HSE06 + transition-state theory with a kT/h prefactor run on an N dangling bond (backed by two Si and one Ga) near the interface of Si3N4 on the polar faces of Al0.25Ga0.75N, 1.4 Å into the amorphous Si3N4 from interface 1, the metal face, (0001), of Al0.25Ga0.75N against Si3N4, total charge 0, reaction: N-H → bare N + H on a nearby anion (remark: one path at one site in one model; a route with other bond changes is lower; not checked against measurements) finished: log10 of the zero-point-corrected forward rate per second (at 125 °C) = -1.9, log10 of the zero-point-corrected forward rate per second (at 400 °C) = 4.4, log10 of the zero-point-corrected reverse rate per second (at 125 °C) = 10.3, log10 of the zero-point-corrected reverse rate per second (at 400 °C) = 11.6